Q: What does SCAN give for LaGe2TaO8 (I-4m2) (remark: doubtful)?
A: The orientationally averaged effective hole mass (harmonic average) is 0.844 m0.

Q: What does AK13 give for LuNbO4 (P4/nbm) (remark: doubtful)?
A: The orientationally averaged effective hole mass (harmonic average) is 2.317 m0.

Task: estimate the rev-vdW-DF2+U result for CaBiSbTiO6 (R3).
Answer: orientationally averaged effective hole mass (harmonic average) 3.499 m0

Q: What does PBEsol+U give for LiCo2GaS4 (I-42m) (remark: doubtful)?
A: The orientationally averaged effective hole mass (harmonic average) is 1.932 m0.

Task: estimate the DFT (PBEsol) result for NaSr2InI4Br2 (P1).
Answer: orientationally averaged effective hole mass (harmonic average) 3.184 m0, polycrystalline shear modulus in the Voigt-Reuss-Hill approximation 4.47 GPa, modulus of elasticity (Hill average) 12.31 GPa, maximum phonon frequency at Γ (simulation cell) 156.9 1/cm, excess enthalpy over a mechanical mixture of R3 NaSr2InBr6 and R3 NaSr2InI6 6.600 meV atom⁻¹ and Voigt-Reuss-Hill Poisson ratio ν_VRH 0.377

Task: estimate the HSE06 hybrid DFT result for Li2TlAsS4 (I-42m) (remark: doubtful).
Answer: orientationally averaged effective hole mass (harmonic average) 0.707 m0

Task: estimate the LMBJ result for pseudocubic Si3P4 (P-43m).
Answer: orientationally averaged effective hole mass (harmonic average) 0.333 m0

Task: estimate the BLYP result for Ba2CdC3N6 (C2/m).
Answer: orientationally averaged effective hole mass (harmonic average) 1.269 m0

Task: estimate the GLLB-SC result for Tl2SnPbBr6 (R3).
Answer: orientationally averaged effective hole mass (harmonic average) 0.415 m0

Task: estimate the DFT (PBEsol) result for Cu3TaS3Te (R3m).
Answer: orientationally averaged effective hole mass (harmonic average) 0.570 m0, polycrystalline shear modulus in the Voigt-Reuss-Hill approximation 28.50 GPa, modulus of elasticity (Hill average) 70.61 GPa, elastic modulus C11 77.69 GPa and elastic modulus C12 22.40 GPa

Q: What does mBJ give for AuRhO2 (R-3m)?
A: The orientationally averaged effective hole mass (harmonic average) is 2.693 m0.

Task: estimate the r2SCAN meta-GGA result for Ga4Se2Te3S (P1).
Answer: orientationally averaged effective hole mass (harmonic average) 0.822 m0, maximum phonon frequency at Γ (simulation cell) 304.8 1/cm and excess enthalpy over a mechanical mixture of Imm2 Ga2SeTe2 and Imm2 Ga2SeS2 19.38 meV atom⁻¹